DFT results

At the hybrid DFT (HSE06) level, the (001) surface of Zr4CuSe4S4 (F-43m) (15.6 Å film) shows a computed bandgap energy of 0.00 eV.